First-principles data

monoclinic MgCd3SSe3 (Cm) was studied in PET-MAD-S 1.6 (machine-learned potential), where its G_Hill equals 16.54 GPa, its Young's modulus (Voigt–Reuss–Hill average) equals 44.77 GPa, its Poisson's ratio from the Hill-averaged bulk and shear moduli equals 0.354, its longitudinal sound speed in the polycrystalline material equals 3.900 km s⁻¹, its transverse sound velocity vt of the polycrystalline aggregate equals 1.855 km s⁻¹ and its Debye temperature from elastic constants equals 206.5 K.